free-standing (001) slab of polar orthorhombic (Pca21) HfO₂ with 6 cation layers, c is the polar axis, NH on O sites at 1 per 26 Å² on each surface, faces assigned from the as-cleaved polarization by r²SCAN+rVV10 (remark: not checked against measurements; the film left that phase as it relaxed, and what it became depends on the search) => average cation Bader charge in cation layer 1 (counted from the positive polar surface) 2.55 e, average cation Bader charge in cation layer 2 (counted from the positive polar surface) 2.65 e, average cation Bader charge in cation layer 3 (counted from the positive polar surface) 2.65 e, average cation Bader charge in cation layer 4 (counted from the positive polar surface) 2.65 e, average cation Bader charge in cation layer 5 (counted from the positive polar surface) 2.65 e, average cation Bader charge in cation layer 6 (counted from the positive polar surface) 2.55 e
free-standing (100) slab of polar orthorhombic (Pca21) ZrO₂ with 6 cation layers, polar axis along c, 1 O per surface replaced by 2 Cl each, per 26 Å² cell by r²SCAN+rVV10 (remark: not checked against measurements) => mean Bader charge of the cations in cation layer 1, counted inward from the surface and averaged over the two faces 2.58 e, mean Bader charge of the cations in cation layer 2, counted inward from the surface and averaged over the two faces 2.67 e, mean Bader charge of the cations in cation layer 3, counted inward from the surface and averaged over the two faces 2.68 e
free-standing (101) slab of polar orthorhombic (Pca21) Hf₀.₅Zr₀.₅O₂ with 8 cation layers, polarization along c, alternating Hf and Zr planes, 3 O per 37 Å² cell on each surface replaced by 2 F each by r²SCAN+rVV10 (remark: not checked against measurements) => average cation Bader charge in cation layer 1 (counted from the positive polar surface) 2.71 e, average cation Bader charge in cation layer 2 (counted from the positive polar surface) 2.70 e, average cation Bader charge in cation layer 3 (counted from the positive polar surface) 2.68 e, average cation Bader charge in cation layer 4 (counted from the positive polar surface) 2.67 e, average cation Bader charge in cation layer 5 (counted from the positive polar surface) 2.67 e, average cation Bader charge in cation layer 6 (counted from the positive polar surface) 2.69 e
free-standing rutile (P42/mnm) TiO₂(101) slab with 2 cation layers, no adsorbates by r²SCAN+rVV10 (remark: not checked against measurements) => mean Bader charge of the cations in cation layer 1, counted inward from the surface and averaged over the two faces 2.28 e